## hexagonal CoNiAs (P-62m), (10-10) slab, 20.8 Å thick film
HSE06 results
mean density of states in a window of roughly ±0.2 eV centred on EF: 0.346 states/eV per atom

## triclinic Ta4W8PS19Se4 (P1)
rVV10 results
mean density of states in a window of roughly ±0.4 eV centred on EF: 0.434 states/eV per atom

## tetragonal MgPt6Al (P4/mmm), V_Pt^0 (next to 4 Al and 8 Pt), 32-atom supercell, referenced to the pure elements
HSE06 results
remark: doubtful: it includes the strain energy of another functional's geometry
E_form: 1.73 eV

## monoclinic Mg2CdZn4O7 (Cm), V_Mg^0 (site 1 of 2), 28-site supercell
r2SCAN+D3(BJ)-ATM results
total magnetic moment per cell: 0.000 μ_B
largest atomic spin magnetic moment: 0.439 μ_B

## trigonal Y3RuAl3Sn2 (P31m)
optB86b-vdW results
mean density of states in a window of roughly ±0.4 eV centred on EF: 0.386 states/eV per atom

## Rb2K2Mg4BiSb3 (I4mm)
HSE06 results
remark: doubtful: it includes the strain energy of another functional's geometry
mixing energy relative to RbKMg2Bi2 and RbKMg2Sb2 in the P4mm structure: 0.683 meV atom⁻¹

## tetragonal TiSiO4 (P-42_1m), (001) slab, 11.4 Å thick film
revTPSS results
ionization potential: 5.10 eV

## monoclinic Ba2GaTe4 (P2_1/m), Bi_Te (site 2 of 3), 1 in every 16 substituted
PBEsol results
remark: doubtful: the k-mesh, or the interpolation on it, may be too coarse
ΔE_sub: 2.00 eV